DFT results

cubic MgAu4Sn (space group No. 216) (in the MgCu4Sn lattice) was studied in optB88-vdW, where its average DOS within approximately ±0.2 eV of the Fermi level equals 0.246 states/eV per atom.
As measured, FeAl (Pm-3m) has a Young's modulus of 263 GPa (ordered bcc). Within PBEsol, CsCl-type iron monoaluminide is found to have an average DOS within approximately ±0.2 eV of the Fermi level of 1.071 states/eV per atom, a spin polarisation in the vicinity of the Fermi level of -72.64 %, an isotropic shear modulus μ (Hill approximation) of 110.0 GPa, a Young's modulus (Voigt–Reuss–Hill average) of 276.8 GPa, a second-order elastic constant C11 of 281.1 GPa and a second-order elastic constant C12 of 145.5 GPa.
Within PBEsol, monoclinic PtPdNi2Si4 (space group No. 6) (ε_biax = +1.6% in the (001) plane, all other strains zero) is found to have an average DOS within approximately ±0.2 eV of the Fermi level of 0.262 states/eV per atom, an E(ε) − E(0) of 8.454 meV atom⁻¹ and a mean in-plane stress (negative in compression) of 6.127 GPa.
tetragonal ZrTi3TaN5 (space group No. 107) was studied in AM05, where its average DOS within approximately ±0.2 eV of the Fermi level equals 0.401 states/eV per atom.